At the r²SCAN level, Na2Cr3Te2Se4 in C2/m shows a Te magnetic moment of -0.19 μB and a Se magnetic moment of -0.15 μB. According to r2SCAN+rVV10, plutonium triiodide (PuI3) in Cmcm has a Pu magnetic moment of 4.93 μB. According to r²SCAN, Pt12Rh3Ni in P4/mmm has a Ni magnetic moment of 1.07 μB. At the r2SCAN+U level, MnBi2F12 in P1 shows a Mn magnetic moment of 2.44 μB. According to r2SCAN+U+rVV10, NpMnBr6 in R-3 has a Mn magnetic moment of 4.54 μB and a Np magnetic moment of 3.04 μB. According to r²SCAN, Ni2Fe in I4_1/amd has a Fe magnetic moment of 3.08 μB. According to r²SCAN, AcRb3F7 in Cm has an Ac magnetic moment of 0.06 μB. At the r2SCAN+rVV10 level, TlCuRhCl6 in C2 shows a Cu magnetic moment of 0.58 μB and a Rh magnetic moment of 0.03 μB. According to r2SCAN+rVV10, EuYAuTe3 in Cmcm has a Eu magnetic moment of 6.93 μB. According to r²SCAN, CuPtPd4 in P2/m has a Pt magnetic moment of 0.20 μB. At the r²SCAN level, Ti5VZn2 in I4/mmm shows a V magnetic moment of -1.70 μB. At the r²SCAN level, Al2MnTi in P4/mmm shows a Mn magnetic moment of 3.15 μB and an Al magnetic moment of -0.06 μB.